First-principles data

Calculations on Cl|Si1Ge1|F at −3% strain with 20×10¹² holes per cm² with DFT-r2SCAN yield a Stark shift of the band gap of -64 meV.